First-principles data

Crystal, Space group, Theory, Result
Ag3AsSe4, P-43m, PBEsol, bulk modulus B 58 GPa
ThHfCl8, I-4m2, r2SCAN, volume per atom 25.3 Å^3/atom